Calculated properties

Q: What does AM05 give for Cs2BiF6 (Fm-3m) (remark: doubtful: the average over energy may be far from the value at the Fermi level itself, and can even change the other way)?
A: The density of states N(E) averaged over approximately EF ± 0.2 eV is 0.546 states/eV per atom.

Task: estimate the PBEsol+D3(BJ) result for Li4SrAs2 (R-3m).
Answer: directionally averaged hole effective mass (harmonic mean) 0.337 m_e

Task: estimate the PBEsol+SOC result for Mg2GdPd (I4/mmm).
Answer: computed band gap Eg 0.00 eV

Q: What does GGA-PBEsol give for Ru2Ni3Al3Si2 (Amm2) (+1% (001) biaxial strain)?
A: The atomic volume is 12.1 Å³/atom.